Calculated properties

[r²SCAN+rVV10] SiH2Cl2 on clean Ge(100)-p(2×2) with buckled dimers, associative (non-dissociative) adsorption at 0.78 nm⁻² (remark: at best metastable, as a reacted form is lower in r2SCAN+rVV10): shortest nonbonded distance from Cl of the adsorbed species to Ge of the substrate surface = 2.98 Å, largest change in Si–Cl bond distance upon adsorption = 0.030 Å, largest change in Si–H bond distance upon adsorption = -0.003 Å
[ωB97M-V/SMD//B3LYP-D4] HO2⁻-mediated Ge–H bond oxidation of the SiGe model cluster GeH(SiH3)F–H in aqueous solution, stepwise oxidation mechanism, 3 additional explicit waters, etchant concentration 1 mol/L (remark: this method missed its lab check; probably too high, as this functional overestimates saddles with a long O-O bond): electronic energy of the second transition state relative to the separated reactants (H-O forms, Ge-H breaks, O-O breaks and H transfer) = 50.2 kJ/mol
[PBE0-D3(BJ)] the gas-phase reaction BF3 + H2O → BF2(OH) + HF: magnitude of the imaginary frequency at the transition state = 997 cm^-1, TS O-H bond distance (cleaving bond) = 1.269 Å, TS B-F bond distance (cleaving bond) = 1.653 Å, d_TS(F-H), forming bond = 1.118 Å, d_TS(B-O), forming bond = 1.493 Å
[DLPNO-CCSD(T)/CBS//B3LYP-D4 plus ωB97M-V/SMD solvation] process HF + P(O)(OH)2(OP(O)(OH)2) → P(O)F(OH)2 + H3PO4 in the aqueous phase, undissociated species, c = 1 mol/L, pure H2O as implicit solvent only (remark: checked against only a few measurements; the continuum hydrates HF too weakly): Δ_rG(25 °C) = -33.8 kJ mol⁻¹
[r²SCAN with half a core hole] a-InGaZnO4 at a low density of 5.53 g/cm³, O atom (neighbours Ga at 1.84 Å (which has 4 O), Zn at 1.89 Å (4 O), Zn at 1.96 Å (4 O)), quenched sample no. 1, free of defects, convolved with a 1 eV broadening function, energies calibrated on the observed peak of ZnO (remark: such values missed their lab check; a learned potential made the glass): photon energy at which the O K-edge absorption cross section first reaches 0.25 Mb = 532.39 eV, O K-edge XAS centroid (528–548 eV) = 539.19 eV, photon energy of the 1st of 2 absorption maxima at the oxygen K edge = 534.4 eV, O K-edge XAS peak position (peak 2 of 2) = 538.8 eV
[ωB97M-V//ωB97X-D3(BJ)] gaseous Y(SH)2, name: bis(sulfanyl)yttrium (remark: not checked against measurements): vertical IE = 6.36 eV, adiabatic ionization energy = 6.18 eV, vertical electron affinity = 1.38 eV, AEA = 1.54 eV, anion vertical detachment energy = 1.56 eV
[HSE] diamond cubic Si (space group Fd-3m), interstitial H, net spin 1 μB at charge 0 and 0 μB at charge -1, in a metastable form at charge 0 (remark: one charge is never the lowest (negative U); such values missed their lab check): luminescence band width at 0 K for capture of an electron by the defect with charge 0 = 0.15 eV, luminescence band width at 0 K for capture of a hole by the defect with charge -1 = 0.13 eV
[rev-vdW-DF2] reaction MoF* → Mo* + F* on Mo/N-terminated β-Mo2N(001): stretched Mo-F bond length in the TS geometry (bond breaking) = 3.32 Å, abs(ν_imag) at the TS, rigid slab = 56 cm^-1, Q_ads^TS (Bader, net) = -0.74 e, ΔE_ZPE‡ for the forward reaction = -0.02 eV